## Ba2CuIrO6 [I4/m, tetragonal]
r2SCAN results
density: 7.81 g/cm³
energy above competing phases: 14 meV/atom
cohesive energy: 5.01 eV/atom

## Cu2Se3 [Fdd2, orthorhombic]
HSE06 results
density: 5.50 g/cm³
energy above competing phases: 136 meV/atom

## CaAgGe [C2/m, monoclinic]
r2SCAN results
density: 5.63 g/cm³
energy above competing phases: 63 meV/atom
cohesive energy: 3.41 eV/atom
states at Fermi level: 0.40 per eV per atom

## Ba3Lu4O9 [R3, rhombohedral]
r²SCAN+rVV10 results
density: 8.16 g/cm³
energy above competing phases: -7 meV/atom
cohesive energy: 6.72 eV/atom

## calcite-type GaBO3 [R-3c]
r2SCAN results
density: 4.98 g/cm³
energy above competing phases: -28 meV/atom
cohesive energy: 5.85 eV/atom

## KYGeS4 [P21, monoclinic]
r2SCAN results
density: 3.05 g/cm³
energy above competing phases: -20 meV/atom
cohesive energy: 4.42 eV/atom

## ZrNb3In2C2 [P3m1, trigonal]
r2SCAN results
density: 7.91 g/cm³
energy above competing phases: 13 meV/atom
cohesive energy: 6.22 eV/atom
states at Fermi level: 0.33 per eV per atom

## Sr2CuN2 [I4/mmm]
optB86b-vdW results
density: 4.90 g/cm³
energy above competing phases: 35 meV/atom
states at Fermi level: 0.64 per eV per atom

## BaCrTeO6 [C2, monoclinic]
r²SCAN+U results
density: 5.16 g/cm³
energy above competing phases: 19 meV/atom

## Ti2WO6 [P-31m]
r²SCAN+U+rVV10 results
density: 6.54 g/cm³
energy above competing phases: 52 meV/atom

## CsSc3Te4 [P63/mmc]
r2SCAN results
density: 5.30 g/cm³
energy above competing phases: 38 meV/atom
cohesive energy: 4.10 eV/atom
states at Fermi level: 0.54 per eV per atom

## NaCrTe2 [P-3m1, trigonal]
r2SCAN results
density: 5.20 g/cm³
energy above competing phases: -48 meV/atom
cohesive energy: 3.04 eV/atom